Relaxed structures from a DFT study of an O vacancy near the interface of GeO2 on Ge(111)

They can include metastable forms and reference structures, such as a clean host or a free molecule. Learned potentials proposed many of the starting structures, and made any amorphous part.

A periodic cell (Ge119H4O63, charge -2), relaxed in r2SCAN:
186
Lattice="12.0419 0 0 -2.007 10.4286 0 0.332 0.7601 27.855" pbc="T T T"
Ge 4.27 0.172 0.607
Ge 6.203 3.668 0.804
Ge 2.136 3.575 0.919
Ge 4.128 7.199 0.867
Ge 11.958 0.27 0.953
Ge 0.007 7.137 0.982
Ge 10.112 3.728 1.148
Ge 8.154 0.198 1.167
Ge 8.205 7.267 1.204
Ge 0.103 9.551 1.437
Ge 4.195 2.453 1.593
Ge 2.115 5.979 1.579
Ge 6.126 6.017 1.617
Ge 0.099 2.546 1.814
Ge 4.085 9.453 1.767
Ge 8.105 2.54 1.85
Ge 10.13 6.016 1.988
Ge 8.121 9.524 2.04
Ge 0.084 9.542 4.006
Ge 4.139 2.534 4.091
Ge 2.1 6.014 4.077
Ge 6.122 6.026 4.117
Ge 4.105 9.497 4.204
Ge 0.114 2.559 4.255
Ge 8.106 2.566 4.287
Ge 10.124 6.021 4.392
Ge 8.148 9.513 4.428
Ge 4.109 4.864 4.931
Ge 2.063 8.337 4.93
Ge 2.135 1.38 4.975
Ge 6.095 1.38 5.028
Ge 6.093 8.32 5.049
Ge 10.134 1.43 5.096
Ge 0.137 4.872 5.059
Ge 8.072 4.883 5.097
Ge 10.201 8.364 5.099
Ge 4.093 4.876 7.408
Ge 2.08 8.338 7.427
Ge 2.115 1.396 7.462
Ge 6.114 1.404 7.478
Ge 10.125 1.436 7.53
Ge 0.128 4.868 7.51
Ge 8.08 4.9 7.548
Ge 6.099 8.322 7.506
Ge 10.135 8.363 7.558
Ge 4.115 0.23 8.27
Ge 8.118 0.228 8.293
Ge 12.129 0.267 8.325
Ge 2.133 3.71 8.329
Ge 6.056 3.722 8.318
Ge 10.117 3.759 8.318
Ge 0.101 7.178 8.327
Ge 4.077 7.166 8.295
Ge 8.103 7.21 8.39
Ge 2.131 10.67 10.723
Ge 6.126 10.669 10.748
Ge 12.117 0.301 10.782
Ge 2.148 3.73 10.813
Ge 6.037 3.728 10.781
Ge 10.11 3.776 10.764
Ge 0.105 7.166 10.773
Ge 4.101 7.156 10.768
Ge 8.079 7.207 10.871
Ge 0.1 9.518 11.429
Ge 8.07 2.583 11.481
Ge 4.125 9.472 11.523
Ge 0.091 2.652 11.576
Ge 10.118 6.07 11.644
Ge 4.101 2.504 11.718
Ge 2.106 6.047 11.685
Ge 6.063 6.002 11.719
Ge 8.122 9.545 11.658
Ge 0.121 9.509 13.821
Ge 8.079 2.627 13.897
Ge 0.095 2.763 14.015
Ge 4.175 9.464 13.954
Ge 10.096 6.078 14.096
Ge 8.132 9.597 14.138
Ge 4.088 2.438 14.244
Ge 6.038 5.954 14.22
Ge 2.1 6.1 14.175
Ge 1.916 1.322 14.731
Ge 10.107 1.589 14.673
Ge 10.198 8.425 14.739
Ge 6.231 1.286 14.808
Ge 8.117 4.859 14.844
Ge 2.112 8.498 14.811
Ge 6.156 8.318 14.872
Ge 0.068 5.067 15.032
Ge 3.975 4.738 15.075
O 6.666 0.625 16.446
O 1.3 1.072 16.414
O 9.885 2.183 16.358
H 8.267 4.72 16.354
O 10.655 8.56 16.493
O 1.947 9.02 16.538
O 6.357 8.335 16.673
O 3.727 4.314 16.809
Ge -1.299 10.104 17.294
O 3.878 7.244 17.431
Ge 0.317 5.611 17.496
O 6.222 5.668 17.703
O 6.421 2.961 17.808
Ge 5.574 7.285 17.82
O 9.09 10.419 17.803
Ge 10.176 1.471 17.905
Ge 6.983 1.314 18.004
Ge 2.445 8.139 17.984
O 1.146 4.16 18.133
Ge 2.854 3.898 18.244
O 10.77 5.803 18.219
O 1.233 6.922 18.281
O 8.612 1.169 18.611
O 3.146 2.208 18.625
O -0.189 9.978 18.638
Ge 6.786 4.379 18.734
O 11.079 2.649 18.82
O 8.507 4.42 18.959
O 8.535 7.242 19.245
O 6.087 0.541 19.259
Ge 9.51 5.789 19.384
O 5.782 7.865 19.452
Ge 2.399 0.928 19.561
O 3.484 4.895 19.553
Ge 3.022 9.732 19.871
Ge 7.332 7.98 20.273
O 7.715 9.67 20.342
Ge 11.743 2.517 20.424
O 6.122 4.264 20.352
O 1.652 10.634 20.522
O 1.075 1.455 20.556
Ge 4.491 4.545 20.918
O 0.257 4.049 21.02
O 9.957 5.649 21.055
O 3.856 9.132 21.296
O 10.404 1.917 21.381
O 0.457 6.733 21.701
Ge 7.881 10.716 21.72
O 3.887 3.186 21.84
O 7.225 7.126 21.804
Ge -0.59 5.314 21.897
O 4.553 5.953 21.936
O 6.342 10.729 22.53
O 0.206 9.495 22.626
O 9.221 9.989 22.582
Ge 5.893 6.636 22.832
Ge 0.78 7.876 22.969
Ge 3.821 8.942 23.028
H 11.159 4.94 23.326
O 2.026 1.804 23.412
O 2.458 7.913 23.403
Ge 3.333 2.964 23.477
H 6.424 11.006 23.453
O 5.218 8.05 23.597
O 6.43 5.431 24.012
O 3.873 10.41 23.985
Ge 0.031 10.584 23.988
O 2.718 4.46 24.146
Ge 9.15 9.783 24.296
O -0.168 7.393 24.357
O 8.708 8.125 24.519
O 4.605 2.419 24.555
O 7.962 10.897 24.919
O -1.356 10.225 24.96
Ge 4.838 0.769 25.156
O 1.304 10.338 25.159
O 9.911 3.097 25.735
Ge 2.915 5.047 25.785
Ge 6.187 5.469 25.762
O -0.145 5.05 25.913
O 9.249 5.782 25.852
Ge 0.389 6.712 25.854
O 2.122 6.592 25.957
Ge 8.495 7.332 26.046
O 4.518 5.546 26.196
O 6.792 7.023 26.3
Ge 10.107 1.471 26.352
Ge 10.323 4.582 26.587
O 5.393 0.817 26.789
O 6.843 4.255 26.852
O 2.401 3.914 27
O 11.664 1.346 27.137
O -0.183 7.744 27.113
O 8.707 0.952 27.242
H 4.452 8.103 27.202
O 8.942 8.408 27.326

A periodic cell (Ge119H4O63, charge -1, net moment 1 μB), relaxed in r2SCAN:
186
Lattice="12.0419 0 0 -2.007 10.4286 0 0.332 0.7601 27.855" pbc="T T T"
Ge 4.261 0.188 0.689
Ge 6.21 3.686 0.804
Ge 2.127 3.601 0.927
Ge 4.131 7.215 0.867
Ge 11.945 0.298 0.959
Ge 0.006 7.149 0.978
Ge 10.112 3.751 1.147
Ge 8.158 0.225 1.178
Ge 8.202 7.283 1.205
Ge 0.076 9.562 1.441
Ge 4.19 2.493 1.601
Ge 2.116 6.005 1.584
Ge 6.126 6.032 1.618
Ge 0.094 2.57 1.822
Ge 4.102 9.464 1.787
Ge 8.109 2.566 1.859
Ge 10.127 6.036 1.991
Ge 8.117 9.537 2.047
Ge 0.097 9.553 4.021
Ge 4.149 2.541 4.102
Ge 2.104 6.027 4.083
Ge 6.128 6.032 4.119
Ge 4.115 9.51 4.227
Ge 0.117 2.573 4.261
Ge 8.114 2.587 4.295
Ge 10.135 6.035 4.398
Ge 8.146 9.528 4.435
Ge 4.111 4.872 4.932
Ge 2.071 8.349 4.946
Ge 2.138 1.396 4.983
Ge 6.108 1.397 5.042
Ge 10.137 1.446 5.104
Ge 0.144 4.885 5.068
Ge 8.079 4.902 5.105
Ge 6.1 8.322 5.059
Ge 10.198 8.382 5.101
Ge 4.104 4.88 7.409
Ge 2.092 8.353 7.441
Ge 2.126 1.408 7.47
Ge 6.125 1.419 7.492
Ge 10.135 1.448 7.537
Ge 0.138 4.88 7.517
Ge 6.108 8.335 7.513
Ge 8.091 4.911 7.555
Ge 10.157 8.379 7.564
Ge 4.125 0.245 8.28
Ge 8.128 0.24 8.299
Ge 0.098 0.284 8.335
Ge 2.142 3.722 8.335
Ge 6.066 3.736 8.326
Ge 10.127 3.772 8.321
Ge 0.115 7.188 8.335
Ge 4.087 7.172 8.294
Ge 8.115 7.224 8.387
Ge 2.144 10.684 10.731
Ge 12.133 0.314 10.794
Ge 2.159 3.742 10.818
Ge 6.05 3.739 10.789
Ge 10.12 3.786 10.765
Ge 0.118 7.18 10.78
Ge 4.114 7.165 10.765
Ge 6.137 10.679 10.752
Ge 8.095 7.224 10.869
Ge 0.116 9.532 11.439
Ge 8.081 2.592 11.482
Ge 4.133 9.481 11.525
Ge 0.098 2.667 11.582
Ge 10.129 6.081 11.643
Ge 4.111 2.517 11.726
Ge 6.076 6.019 11.718
Ge 2.12 6.059 11.689
Ge 8.131 9.559 11.665
Ge 0.133 9.514 13.831
Ge 8.094 2.631 13.895
Ge 0.111 2.76 14.028
Ge 4.186 9.465 13.958
Ge 10.107 6.083 14.1
Ge 8.143 9.6 14.15
Ge 6.058 5.962 14.227
Ge 2.118 6.11 14.182
Ge 4.105 2.44 14.254
Ge 1.934 1.324 14.746
Ge 10.114 1.591 14.68
Ge 10.209 8.43 14.747
Ge 6.247 1.29 14.806
Ge 8.132 4.86 14.849
Ge 2.123 8.508 14.827
Ge 6.163 8.325 14.888
Ge 0.082 5.069 15.019
Ge 3.988 4.743 15.072
O 6.703 0.637 16.433
O 1.305 1.074 16.419
O 9.886 2.185 16.359
H 8.285 4.715 16.358
O 10.669 8.563 16.496
O 1.967 9.035 16.548
O 6.354 8.337 16.685
O 3.741 4.332 16.804
Ge -1.296 10.106 17.302
O 3.877 7.239 17.439
Ge 0.312 5.583 17.48
O 6.224 5.665 17.699
O 6.408 2.954 17.824
Ge 5.574 7.28 17.83
O 9.087 10.417 17.789
Ge 10.18 1.474 17.908
Ge 6.99 1.313 18.006
Ge 2.443 8.132 17.992
O 1.16 4.151 18.115
Ge 2.871 3.899 18.239
O 10.756 5.787 18.173
O 1.216 6.914 18.229
O 8.617 1.183 18.62
O 3.156 2.207 18.608
O -0.189 9.983 18.645
Ge 6.786 4.379 18.738
O 11.098 2.648 18.811
O 8.509 4.417 18.949
O 8.529 7.241 19.232
O 4.088 10.927 19.232
Ge 9.511 5.791 19.362
O 5.779 7.856 19.463
Ge 2.406 0.938 19.56
O 3.486 4.888 19.558
Ge 3.021 9.725 19.89
Ge 7.336 7.978 20.275
O 7.714 9.67 20.337
Ge 11.75 2.525 20.421
O 6.127 4.277 20.358
O 1.659 10.647 20.523
O 1.089 1.474 20.558
Ge 4.497 4.551 20.928
O 0.261 4.063 21.006
O 9.973 5.672 21.029
O 3.857 9.17 21.333
O 10.404 1.925 21.368
O 0.467 6.749 21.699
Ge 7.871 10.726 21.708
O 7.228 7.134 21.812
O 3.909 3.193 21.862
Ge -0.583 5.33 21.882
O 4.551 5.967 21.936
O 6.331 10.747 22.519
O 0.201 9.509 22.631
O 9.207 10.005 22.582
Ge 5.89 6.649 22.834
Ge 0.778 7.89 22.971
Ge 3.819 8.959 23.064
H 11.154 4.957 23.31
O 2.03 1.817 23.424
O 2.452 7.929 23.42
H 6.413 11.046 23.436
Ge 3.342 2.97 23.494
O 5.218 8.059 23.611
O 6.417 5.444 24.023
Ge 0.015 10.595 23.994
O 3.876 10.398 24.074
O 2.734 4.47 24.161
Ge 9.131 9.801 24.294
O -0.173 7.402 24.357
O 8.692 8.143 24.523
O 4.598 2.414 24.591
O 7.944 10.913 24.927
O -1.377 10.246 24.961
Ge 4.803 0.768 25.202
O 1.275 10.335 25.179
O 9.9 3.115 25.747
Ge 2.918 5.061 25.797
Ge 6.182 5.485 25.771
O -0.144 5.064 25.923
O 9.249 5.803 25.86
Ge 0.39 6.726 25.852
O 2.123 6.606 25.97
Ge 8.489 7.351 26.05
O 4.519 5.549 26.233
O 6.79 7.034 26.319
Ge 10.095 1.486 26.355
Ge 10.321 4.602 26.587
O 5.305 0.833 26.86
O 6.848 4.271 26.86
O 2.393 3.933 27.017
O 11.65 1.365 27.149
O -0.183 7.758 27.114
H 4.45 8.131 27.205
O 8.697 0.97 27.256
O 8.939 8.424 27.333

A periodic cell (Ge119H4O63), relaxed in r2SCAN:
186
Lattice="12.0419 0 0 -2.007 10.4286 0 0.332 0.7601 27.855" pbc="T T T"
Ge 4.229 0.186 0.732
Ge 6.189 3.688 0.808
Ge 2.099 3.61 0.936
Ge 4.11 7.217 0.867
Ge 11.911 0.306 0.963
Ge -0.019 7.148 0.975
Ge 10.089 3.757 1.148
Ge 8.135 0.232 1.188
Ge 8.176 7.284 1.208
Ge 0.032 9.561 1.448
Ge 4.163 2.506 1.605
Ge 2.091 6.014 1.587
Ge 6.101 6.032 1.617
Ge 0.066 2.577 1.826
Ge 4.086 9.463 1.798
Ge 8.089 2.574 1.864
Ge 10.102 6.039 1.992
Ge 8.089 9.536 2.053
Ge 0.084 9.537 4.038
Ge 4.139 2.527 4.108
Ge 2.09 6.02 4.088
Ge 6.113 6.017 4.12
Ge 4.102 9.502 4.24
Ge 0.1 2.564 4.264
Ge 8.102 2.586 4.3
Ge 10.126 6.029 4.4
Ge 8.123 9.52 4.44
Ge 4.092 4.858 4.934
Ge 2.119 1.389 4.989
Ge 2.058 8.34 4.959
Ge 6.099 1.393 5.053
Ge 10.119 1.44 5.11
Ge 0.13 4.875 5.074
Ge 8.066 4.898 5.111
Ge 6.081 8.304 5.066
Ge 10.172 8.378 5.107
Ge 4.097 4.863 7.41
Ge 2.119 1.396 7.475
Ge 6.117 1.409 7.501
Ge 10.126 1.436 7.542
Ge 0.13 4.867 7.52
Ge 2.085 8.342 7.451
Ge 6.097 8.323 7.517
Ge 8.083 4.898 7.56
Ge 10.155 8.37 7.572
Ge 4.118 0.236 8.285
Ge 8.119 0.228 8.302
Ge 0.089 0.277 8.341
Ge 2.132 3.709 8.337
Ge 6.058 3.725 8.332
Ge 10.119 3.76 8.322
Ge 0.11 7.173 8.339
Ge 4.079 7.155 8.293
Ge 8.105 7.213 8.385
Ge 2.143 10.672 10.734
Ge 12.134 0.298 10.799
Ge 2.153 3.725 10.82
Ge 6.049 3.725 10.793
Ge 10.115 3.768 10.762
Ge 4.108 7.147 10.763
Ge 0.116 7.167 10.783
Ge 6.131 10.662 10.752
Ge 8.097 7.21 10.867
Ge 0.116 9.518 11.444
Ge 8.078 2.575 11.481
Ge 4.127 9.464 11.527
Ge 0.09 2.65 11.584
Ge 10.126 6.064 11.641
Ge 4.105 2.502 11.73
Ge 2.117 6.042 11.691
Ge 6.07 6.01 11.716
Ge 8.124 9.546 11.667
Ge 0.136 9.49 13.835
Ge 8.097 2.606 13.891
Ge 0.116 2.728 14.036
Ge 4.187 9.438 13.964
Ge 10.11 6.059 14.1
Ge 6.066 5.94 14.232
Ge 2.119 6.088 14.19
Ge 8.146 9.573 14.156
Ge 4.111 2.413 14.261
Ge 10.112 1.564 14.68
Ge 1.94 1.296 14.754
Ge 6.253 1.267 14.806
Ge 8.135 4.833 14.848
Ge 10.212 8.406 14.751
Ge 2.122 8.486 14.836
Ge 6.162 8.305 14.899
Ge 0.081 5.038 15.016
Ge 3.99 4.719 15.062
O 6.721 0.623 16.426
O 1.303 1.046 16.418
O 9.873 2.154 16.354
H 8.292 4.684 16.356
O 10.678 8.536 16.493
O 1.972 9.014 16.552
O 6.352 8.314 16.69
O 3.753 4.318 16.792
Ge -1.302 10.079 17.305
O 3.877 7.215 17.436
Ge 0.305 5.537 17.477
O 6.223 5.64 17.696
O 6.396 2.928 17.837
Ge 5.572 7.254 17.837
O 9.072 10.382 17.761
Ge 10.176 1.444 17.905
Ge 6.99 1.29 18.009
Ge 2.441 8.101 17.997
O 1.173 4.114 18.093
Ge 2.886 3.872 18.23
O 10.749 5.753 18.158
O 1.207 6.879 18.193
O 8.616 1.167 18.625
O 3.164 2.178 18.586
Ge 6.783 4.356 18.744
O -0.201 9.963 18.651
O 11.117 2.612 18.788
O 8.508 4.393 18.939
O 8.516 7.215 19.227
O 4.09 10.874 19.211
Ge 9.506 5.77 19.355
O 5.773 7.832 19.469
Ge 2.407 0.922 19.554
O 3.492 4.858 19.553
Ge 3.017 9.697 19.902
Ge 7.332 7.958 20.279
O 7.714 9.65 20.33
Ge 11.753 2.511 20.409
O 6.129 4.266 20.365
O 1.657 10.63 20.518
O 1.102 1.473 20.557
Ge 4.497 4.536 20.934
O 0.255 4.059 20.975
O 9.97 5.663 21.02
O 10.4 1.914 21.345
O 3.853 9.173 21.356
O 0.459 6.743 21.697
Ge 7.856 10.72 21.694
O 7.217 7.127 21.823
O 3.913 3.182 21.878
Ge -0.585 5.317 21.87
O 4.541 5.96 21.931
O 6.315 10.75 22.501
O 0.177 9.505 22.632
O 9.184 10.005 22.585
Ge 5.873 6.645 22.838
Ge 0.757 7.887 22.969
Ge 3.801 8.953 23.086
H 11.157 4.931 23.295
H 8.4 0.641 23.411
O 2.017 1.813 23.431
O 2.429 7.926 23.427
Ge 3.333 2.96 23.506
O 5.199 8.047 23.625
O 6.39 5.441 24.036
Ge -0.014 10.59 23.995
O 3.858 10.376 24.125
O 2.728 4.463 24.173
Ge 9.1 9.807 24.295
O -0.196 7.397 24.355
O 8.656 8.149 24.53
O 4.576 2.398 24.618
O 7.913 10.919 24.931
O -1.408 10.251 24.963
Ge 4.763 0.75 25.228
O 1.238 10.318 25.189
O 9.866 3.121 25.762
Ge 2.899 5.059 25.805
Ge 6.156 5.486 25.781
Ge 0.371 6.729 25.849
O -0.167 5.067 25.937
O 9.22 5.81 25.87
O 2.104 6.604 25.977
Ge 8.459 7.358 26.054
O 4.497 5.535 26.266
O 6.763 7.034 26.338
Ge 10.064 1.49 26.357
Ge 10.295 4.611 26.588
O 5.23 0.823 26.901
O 6.829 4.273 26.872
O 2.36 3.941 27.033
O -0.202 7.762 27.115
O 11.617 1.371 27.159
H 4.424 8.137 27.207
O 8.67 0.971 27.269
O 8.914 8.426 27.342

A periodic cell (Ge119H4O63), relaxed in HSE06:
186
Lattice="12.0419 0 0 -2.007 10.4286 0 0.332 0.7601 27.855" pbc="T T T"
Ge 4.228 0.177 0.744
Ge 6.189 3.681 0.812
Ge 2.101 3.607 0.946
Ge 4.114 7.209 0.877
Ge 11.913 0.297 0.974
Ge -0.011 7.145 0.988
Ge 8.139 0.229 1.195
Ge 10.092 3.75 1.152
Ge 8.179 7.27 1.223
Ge 0.035 9.557 1.466
Ge 4.165 2.499 1.613
Ge 2.096 6.009 1.604
Ge 6.104 6.022 1.629
Ge 0.068 2.571 1.832
Ge 4.091 9.457 1.803
Ge 8.091 2.569 1.872
Ge 10.109 6.03 2.003
Ge 8.092 9.526 2.061
Ge 0.086 9.533 4.045
Ge 4.14 2.522 4.113
Ge 2.092 6.016 4.099
Ge 6.114 6.011 4.128
Ge 4.104 9.498 4.245
Ge 0.102 2.558 4.268
Ge 8.103 2.583 4.306
Ge 10.131 6.023 4.409
Ge 8.124 9.514 4.448
Ge 4.094 4.853 4.939
Ge 2.121 1.385 4.994
Ge 2.06 8.336 4.965
Ge 6.1 1.389 5.056
Ge 10.12 1.436 5.112
Ge 0.134 4.868 5.079
Ge 8.069 4.895 5.115
Ge 6.082 8.299 5.069
Ge 10.176 8.374 5.111
Ge 4.098 4.859 7.412
Ge 2.12 1.392 7.476
Ge 6.118 1.406 7.502
Ge 10.127 1.432 7.542
Ge 0.132 4.861 7.522
Ge 2.086 8.339 7.452
Ge 6.097 8.319 7.518
Ge 8.083 4.895 7.563
Ge 10.156 8.367 7.574
Ge 4.119 0.233 8.285
Ge 0.09 0.274 8.341
Ge 2.135 3.705 8.338
Ge 6.059 3.722 8.331
Ge 10.12 3.756 8.319
Ge 0.111 7.168 8.337
Ge 4.078 7.151 8.292
Ge 6.113 10.653 8.297
Ge 8.106 7.21 8.385
Ge 2.143 10.67 10.732
Ge 6.131 10.659 10.746
Ge 12.133 0.297 10.798
Ge 2.154 3.723 10.816
Ge 6.047 3.722 10.789
Ge 10.115 3.765 10.758
Ge 4.107 7.144 10.759
Ge 0.116 7.161 10.779
Ge 8.095 7.206 10.864
Ge 0.116 9.513 11.435
Ge 8.078 2.573 11.472
Ge 4.128 9.462 11.52
Ge 0.09 2.65 11.579
Ge 10.126 6.061 11.634
Ge 4.103 2.5 11.725
Ge 2.117 6.04 11.688
Ge 6.068 6.007 11.709
Ge 8.123 9.544 11.66
Ge 0.136 9.482 13.825
Ge 8.094 2.605 13.881
Ge 0.115 2.736 14.029
Ge 4.188 9.44 13.954
Ge 10.107 6.056 14.092
Ge 8.141 9.573 14.145
Ge 4.104 2.409 14.25
Ge 6.059 5.936 14.22
Ge 2.117 6.088 14.183
Ge 1.933 1.29 14.74
Ge 10.113 1.565 14.67
Ge 10.206 8.404 14.738
Ge 6.248 1.271 14.792
Ge 8.13 4.832 14.838
Ge 2.127 8.485 14.83
Ge 6.159 8.299 14.89
Ge 0.079 5.044 15.018
Ge 3.985 4.715 15.058
O 9.897 2.154 16.341
H 8.281 4.686 16.346
O 6.709 0.655 16.415
O 1.295 1.023 16.393
O 10.652 8.542 16.476
O 2.005 9.004 16.543
O 6.33 8.3 16.675
O 3.74 4.323 16.785
Ge -1.321 10.077 17.291
Ge 0.302 5.548 17.479
O 3.878 7.209 17.479
O 6.226 5.645 17.718
O 9.064 10.392 17.748
Ge 5.575 7.255 17.843
Ge 10.174 1.451 17.894
O 6.399 2.931 17.86
Ge 6.982 1.294 18.001
Ge 2.442 8.103 17.997
O 1.179 4.139 18.088
Ge 2.884 3.868 18.221
O 10.755 5.762 18.168
O 1.198 6.897 18.17
O 8.611 1.178 18.595
O 3.128 2.169 18.552
O -0.229 9.972 18.638
O 11.111 2.599 18.797
Ge 6.79 4.36 18.753
O 8.507 4.428 18.94
O 4.092 10.849 19.183
O 8.546 7.247 19.251
Ge 9.512 5.792 19.359
Ge 2.391 0.921 19.534
O 5.8 7.839 19.462
O 3.497 4.814 19.562
Ge 3.008 9.702 19.894
Ge 7.343 7.972 20.285
Ge 11.748 2.511 20.412
O 6.133 4.259 20.365
O 7.686 9.666 20.356
O 1.102 1.486 20.54
O 1.647 10.637 20.484
Ge 4.507 4.519 20.939
O 0.239 4.053 20.987
O 9.976 5.666 21.017
O 10.408 1.914 21.354
O 3.824 9.191 21.356
O 0.451 6.735 21.711
Ge 7.839 10.737 21.71
O 7.216 7.124 21.814
O 3.942 3.178 21.898
Ge -0.592 5.314 21.874
O 4.56 5.942 21.927
O 6.308 10.81 22.523
O 0.178 9.495 22.639
O 9.148 10 22.598
Ge 5.881 6.637 22.83
Ge 0.758 7.881 22.971
Ge 3.8 8.949 23.08
H 11.143 4.93 23.299
H 8.409 0.671 23.438
O 2.037 1.805 23.425
O 2.43 7.925 23.409
Ge 3.348 2.947 23.513
O 5.203 8.046 23.591
O 6.393 5.452 24.041
Ge -0.01 10.588 23.988
O 3.853 10.348 24.142
O 2.737 4.435 24.192
Ge 9.098 9.806 24.304
O -0.178 7.395 24.364
O 4.585 2.371 24.613
O 8.684 8.149 24.556
O -1.41 10.269 24.944
O 7.916 10.906 24.955
Ge 4.764 0.734 25.233
O 1.238 10.315 25.175
O 9.896 3.114 25.775
Ge 2.903 5.054 25.809
Ge 6.158 5.487 25.782
O 9.211 5.796 25.895
Ge 0.383 6.734 25.857
O -0.169 5.085 25.952
O 2.109 6.594 25.966
Ge 8.462 7.346 26.064
O 4.501 5.531 26.25
O 6.768 7.028 26.336
Ge 10.073 1.485 26.368
Ge 10.302 4.608 26.591
O 5.2 0.81 26.91
O 6.814 4.279 26.88
O 2.367 3.956 27.047
O -0.166 7.765 27.127
O 11.616 1.341 27.174
H 4.431 8.124 27.215
O 8.681 0.991 27.284
O 8.922 8.389 27.363

A periodic cell (Ge119H4O63, charge -1, net moment 1 μB), relaxed in HSE06:
186
Lattice="12.0419 0 0 -2.007 10.4286 0 0.332 0.7601 27.855" pbc="T T T"
Ge 4.205 0.198 0.806
Ge 6.192 3.683 0.79
Ge 2.107 3.61 0.934
Ge 4.109 7.213 0.867
Ge 11.916 0.289 1.002
Ge -0.007 7.14 0.973
Ge 10.097 3.738 1.134
Ge 8.133 0.231 1.191
Ge 8.18 7.261 1.212
Ge 0.026 9.545 1.488
Ge 4.165 2.518 1.635
Ge 2.094 6.007 1.601
Ge 6.098 6.021 1.616
Ge 0.074 2.57 1.83
Ge 4.084 9.456 1.809
Ge 8.087 2.571 1.861
Ge 10.11 6.018 1.985
Ge 8.078 9.516 2.06
Ge 4.128 2.527 4.124
Ge 2.079 6.007 4.098
Ge 6.099 6.004 4.115
Ge 0.07 9.517 4.054
Ge 4.092 9.489 4.248
Ge 0.093 2.55 4.264
Ge 8.088 2.575 4.294
Ge 10.118 6.007 4.392
Ge 8.104 9.499 4.446
Ge 4.082 4.852 4.947
Ge 2.11 1.374 4.991
Ge 2.046 8.325 4.969
Ge 6.086 1.382 5.055
Ge 10.104 1.426 5.098
Ge 0.118 4.857 5.078
Ge 8.051 4.886 5.103
Ge 6.063 8.286 5.074
Ge 10.156 8.353 5.104
Ge 4.074 4.85 7.417
Ge 2.098 1.375 7.469
Ge 6.091 1.393 7.501
Ge 10.099 1.415 7.526
Ge 0.104 4.841 7.52
Ge 8.052 4.878 7.549
Ge 2.062 8.321 7.455
Ge 6.063 8.3 7.521
Ge 10.128 8.335 7.56
Ge 12.104 0.245 8.305
Ge 2.11 3.687 8.331
Ge 6.031 3.707 8.338
Ge 10.084 3.737 8.31
Ge 0.086 7.147 8.336
Ge 4.046 7.135 8.314
Ge 2.086 10.644 8.287
Ge 6.085 10.638 8.291
Ge 8.072 7.189 8.377
Ge 10.064 3.738 10.749
Ge 2.109 10.647 10.734
Ge 6.092 10.638 10.737
Ge 10.092 10.682 10.748
Ge 2.12 3.706 10.804
Ge 6.007 3.703 10.8
Ge 0.092 7.127 10.776
Ge 4.051 7.119 10.784
Ge 8.046 7.178 10.851
Ge 0.075 9.483 11.417
Ge 8.032 2.542 11.49
Ge 0.051 2.601 11.502
Ge 4.095 9.445 11.53
Ge 10.083 6.043 11.608
Ge 8.091 9.518 11.629
Ge 4.058 2.477 11.727
Ge 2.069 5.998 11.739
Ge 6.021 5.99 11.728
Ge 0.102 9.44 13.803
Ge 0.05 2.625 13.925
Ge 8.018 2.553 13.907
Ge 4.123 9.404 13.963
Ge 10.039 6.018 14.056
Ge 8.107 9.521 14.106
Ge 5.988 5.921 14.247
Ge 4.042 2.405 14.254
Ge 1.992 6.041 14.258
Ge 10.059 1.502 14.636
Ge 1.886 1.245 14.709
Ge 10.176 8.371 14.73
Ge 6.158 1.23 14.836
Ge 8.066 4.804 14.813
Ge 2.064 8.442 14.842
Ge -0.06 4.865 14.945
Ge 6.121 8.299 14.878
Ge 3.908 4.711 15.084
O 9.964 2.128 16.303
H 8.296 4.685 16.312
O 1.235 1.013 16.357
O 6.573 0.665 16.479
O 10.58 8.544 16.468
O 1.989 9.062 16.491
O 6.388 8.394 16.643
O 3.773 4.274 16.806
O 1.394 6.586 17.167
Ge -1.33 10.072 17.298
Ge 0.229 5.32 17.363
O 3.923 7.312 17.351
O 6.284 5.778 17.644
O 6.587 3.084 17.663
Ge 5.572 7.369 17.804
O 9.079 10.407 17.826
Ge 10.156 1.447 17.882
Ge 2.309 7.982 17.923
Ge 6.935 1.405 18.013
O 1.153 4.016 18.122
Ge 2.874 3.824 18.219
O 11.003 5.948 18.401
O 8.581 1.137 18.522
O 3.157 2.133 18.53
Ge 6.865 4.482 18.638
O -0.21 9.954 18.613
O 11.011 2.656 18.794
O 8.586 4.579 18.855
O 5.985 0.893 19.336
O 8.661 7.366 19.314
Ge 9.595 5.887 19.402
O 5.851 7.891 19.443
Ge 2.439 0.881 19.533
O 3.464 4.795 19.559
Ge 3.175 9.847 19.976
O 6.176 4.32 20.235
Ge 7.377 8.036 20.287
Ge 11.765 2.541 20.361
O 7.645 9.741 20.405
O 1.091 1.485 20.457
O 1.648 10.635 20.542
Ge 4.568 4.543 20.868
O 0.277 4.073 20.954
O 9.993 5.667 21.074
O 10.459 1.964 21.37
O 4.014 9.65 21.566
O 0.51 6.752 21.69
O 7.249 7.16 21.805
Ge 7.872 10.803 21.753
O 4.083 3.208 21.883
Ge -0.533 5.328 21.866
O 4.615 5.97 21.86
O 0.176 9.502 22.635
O 9.197 10.035 22.601
O 6.406 10.918 22.669
Ge 5.912 6.649 22.805
Ge 0.839 7.915 22.932
Ge 3.915 9.046 23.164
H 11.258 4.933 23.3
O 2.515 7.999 23.33
O 2.137 1.834 23.38
Ge 3.462 2.96 23.477
H 8.603 0.697 23.593
O 5.257 8.021 23.636
O 6.407 5.436 24.012
Ge 0.056 10.625 23.959
O 2.837 4.438 24.18
O -0.085 7.404 24.335
Ge 9.181 9.822 24.301
O 4.001 10.269 24.432
O 4.684 2.368 24.587
O 8.823 8.15 24.552
O -1.348 10.357 24.933
O 7.961 10.855 25.002
O 1.298 10.34 25.15
Ge 4.818 0.76 25.289
O 9.956 3.1 25.759
Ge 2.964 5.053 25.799
Ge 6.199 5.495 25.752
Ge 0.439 6.74 25.831
O -0.128 5.095 25.947
O 9.241 5.782 25.883
O 2.164 6.591 25.951
Ge 8.518 7.347 26.042
O 4.553 5.534 26.271
O 6.819 7.041 26.286
Ge 10.103 1.477 26.38
Ge 10.343 4.603 26.572
O 6.853 4.293 26.867
O 5.158 0.92 26.98
O 2.404 3.96 27.034
O -0.122 7.769 27.102
O 11.637 1.333 27.198
H 4.425 8.131 27.206
O 8.69 1.018 27.282
O 8.953 8.379 27.36
